formula  space group  system  method  remark  result  lab value
CdZn3S3Se  Amm2, No. 38  Sb substitutional on S (Sb_S) (next to 4 Zn), 1 of 12 replaced  hybrid DFT (HSE06)  -  calculated largest eigenvalue gap in the neighborhood of the Fermi level 1.470 eV; calculated occupied-unoccupied gap 0.000 eV  -
B19 MoRh  Pmma, No. 51  -  PET-OMat-S (machine-learned potential)  -  average volume per atom 15 Å³/atom  -
WO3  P4/nmm  Fe substituting for W, 25% Fe  hybrid DFT (HSE06)  -  calculated largest eigenvalue gap in the neighborhood of the Fermi level 0.506 eV; calculated occupied-unoccupied gap 0.506 eV; M_tot per cell 4 μ_B; maximum spin magnetic moment on a single atom 1.883 μ_B  undoped WO3 (P21/c): band gap = 2.8 eV (approximate)
BaSe2S  P-421m  Ca substituting for Ba, 1 in 8  SCAN+rVV10  doubtful: it includes the strain energy of another functional's geometry  substitutional energy 1.0 eV  -
Ca2Pt3CuGa4  P-4m2, No. 115  neutral Ga-on-Pt antisite defect (Ga_Pt) (4-fold site), 30-atom host supercell  optB88-vdW  -  D(E) averaged from about 0.4 eV below to about 0.4 eV above EF 0.453 states/eV per atom  -
La2Pd2Pb  P4/mbm, No. 127  Au substitutional on Pd (Au_Pd), 1 of 12 replaced  mBEEF  doubtful: it includes the strain energy of another functional's geometry  substitutional energy 0.0 eV  -
Sr3TiAl2O9  P-3m1, No. 164  -  DFT (r2SCAN)  -  average volume per atom 11 Å³/atom  -
Sc6GeAs2Te3  P-1  -  DFT (LDA)  -  D(E) averaged from about 0.4 eV below to about 0.4 eV above EF 0.404 states/eV per atom  -
TiTa  Cmmm, No. 65  -  DFT (r2SCAN)  -  D(E) averaged from about 0.2 eV below to about 0.2 eV above EF 1.560 states/eV per atom  -
Pd3In7  Im-3m, No. 229  Ga substitutional on Pd (Ga_Pd), 1 of 12 replaced  DFT-PBEsol  -  D(E) averaged from about 0.4 eV below to about 0.4 eV above EF 0.239 states/eV per atom  -
ZrCoZn4  Pmma, No. 51  -  DFT-PBEsol  -  D(E) averaged from about 0.4 eV below to about 0.4 eV above EF 0.507 states/eV per atom  -
stannite-type Cu2ZnGeSe4  -  Fe substitutional on Cu (Fe_Cu), 1 of 8 replaced  r2SCAN+rVV10  -  substitutional energy 0.6 eV  -